Simulation summary

## Ga₂AlNP₂ [I4̄m2, tetragonal]
r2SCAN+D3(BJ) results
ΔEf: -0.4 eV/atom

## Cu₂GeS₃ (copper germanium sulfide) [Imm2, orthorhombic], tin dopant on a germanium site (Sn_Ge), 1 of 5 replaced
r2SCAN results
substitution energy: 0.0 eV

## Sn₃SiGe₄ [Amm2, orthorhombic], neutral silicon on the germanium site (Si_Ge) (site 2 of 3), 32-site supercell
r2SCAN results
average DOS within approximately ±0.4 eV of the Fermi level: 0.070 states/eV per atom

## SrAgAl₆ [P4/mmm, tetragonal]
HSE12s results
average volume per atom: 21 Å³ per atom

## Rb2WClI4Br [I4mm]
optB88-vdW results
remark: doubtful: it includes the strain energy of another functional's geometry
Rb₂WClBr₅–Rb₂WClI₅ mixing energy (I4mm endmembers as reference): -1.798 meV per atom

## ScAgGa, (100)-oriented slab, approximately 9 Å in thickness, {11-20}-oriented in the parent hexagonal frame, magnesium in place of the outermost silver
r2SCAN results
vacuum work function: 4.1 eV

## RuCo2CuAl4 [R-3m], neutral Co vacancy, 32-atom cell, from the pure elements
optB86b-vdW results
remark: doubtful: it includes the strain energy of another functional's geometry
ΔEf: 0.9 eV

## PtNi₅ [P4/mmm, tetragonal]
PBEsol results
average volume per atom: 11 Å³ per atom

## ZrS3 [P21/m], sheet, 1 layer
MS-PBEl results
E_vac − E_CBM: 4.6 eV

## MoAl₂(001) slab [Cmcm, orthorhombic], 11.0 Å thick
r2SCAN results
average DOS within approximately ±0.2 eV of the Fermi level: 0.557 states/eV per atom

## Ru₄Pt₃(110) slab [I4/mmm, tetragonal], 7.6 Å thick
r2SCAN results
calculated band gap: 0.0 eV

## Ga₄NP₂As [Pmm2, orthorhombic], silicon dopant on an arsenic site (Si_As), 1 of 4 replaced
PBEsol results
remark: doubtful
total magnetization of the cell: 0.223 μ_B
largest local magnetic moment (spin contribution): 0.032 μ_B

## CaNiAgGe [P4/nmm]
LDA results
average DOS within approximately ±0.4 eV of the Fermi level: 0.601 states/eV per atom

## K₂NaNbSe₄(100) slab [I4̄2m, tetragonal], 8.0 Å thick
PBEsol results
remark: doubtful: the cells may differ in a second way, such as a distortion that only some of them made, so their differences needn't come from the stated change
γ_surf: 0.2 J/m2

## Rb₂Ag₄S₃ [C2/m, monoclinic], lead dopant on a silver site (Pb_Ag) (8-fold site), 12.5% Pb doping
LDA results
remark: doubtful
total magnetization of the cell: 0.000 μ_B
largest local magnetic moment (spin contribution): 0.000 μ_B

## Rb₂MgCl₂I₂(100) slab [I4/mmm, tetragonal], 5.1 Å thick
HSE06 results
γ_surf: 0.1 J/m2

## Hg₃TeSe₂ [Cmc2₁, orthorhombic]
Stillinger-Weber (force field) results
bulk modulus B: 48 GPa

## CuSbSe(100) slab [Pmn2₁, orthorhombic], 9.6 Å thick
r2SCAN results
γ_surf: 0.5 J/m2

## CuIn₃(010) slab [P2₁/m, monoclinic], 11.8 Å thick
r2SCAN results
avg. NN distance rNN: 2.729 Å
geometric slab thickness excluding atomic radii: 11.12 Å
minimum distance between any two atoms: 2.692 Å

## AgAlSe2 [P-4m2], Zn substituting for Ag, 1 in 8
LDA results
remark: doubtful: it includes the strain energy of another functional's geometry
substitution energy: 0.3 eV

## InAlAsSb [P3m1], (11-20) surface, 6.5 Å film
HSE06 results
E_vac − E_CBM: 4.2 eV

## YHfSb [P4/nmm, tetragonal]
optB86b-vdW results
average DOS within approximately ±0.2 eV of the Fermi level: 0.824 states/eV per atom

## La2Co3RhPt6 [C2/m]
PBEsol results
remark: not the ground state
net spin moment: 0.4 μ_B/atom

## MgAlNO [Pca2₁, orthorhombic]
r2SCAN+D4 results
ε∞ (isotropic average): 3.499
mean long-wavelength refractive index: 1.871

## MgCu₂(101̄0) slab [P6₃/mmc, hexagonal], 12.8 Å thick
r2SCAN results
average DOS within approximately ±0.2 eV of the Fermi level: 0.362 states/eV per atom

## Al₂SnSe [I4̄2d, tetragonal]
PBEsol results
c44: 31.16 GPa
Γ-point frequency of the computational cell's topmost phonon branch: 335.9 cm-1
ν_VRH: 0.294
polycrystalline longitudinal elastic wave velocity vl: 4.602 km s⁻¹
aggregate shear-wave velocity VS: 2.484 km s⁻¹
θD^el: 276.3 K

## Ti3Pt2NiGe3 [Imm2], (010) surface, 12.3 Å film
PBEsol results
remark: doubtful: the gap is so narrow that the bands may be crossed or inverted
calculated smallest direct gap: 0.040 eV

## As₂Se₃ (arsenic triselenide) [C2/m, monoclinic], rhenium dopant on an arsenic site (Re_As) (6-fold site), 1 of 12 replaced
TASK results
total magnetization of the cell: 2.004 μ_B
largest local magnetic moment (spin contribution): 1.704 μ_B

## Hf₂VN₂ [C2/m, monoclinic]
r2SCAN results
ρ: 11.61 g/cc
avg. NN distance rNN: 2.073 Å
lattice parameter along the a axis: 9.919 Å
unit cell dimension b: 4.576 Å
unit cell dimension c: 6.096 Å
conventional unit cell angle β: 115.6 °

## Li₂MgZrSeS₃ [Pm, monoclinic]
GW (G0W0 from HSE06) results
calculated band gap: 2.0 eV

## rhombohedral samarium oxyfluoride
SevenNet-l3i5 (machine-learned potential) results
average volume per atom: 15 Å³ per atom

## SnO2 [Pnma], (001) surface, 11.3 Å film
HSE06 results
calculated band gap: 3.1 eV
experimental value: bulk SnO2 (phase not stated): band gap = 3.6 eV (bulk, approximate)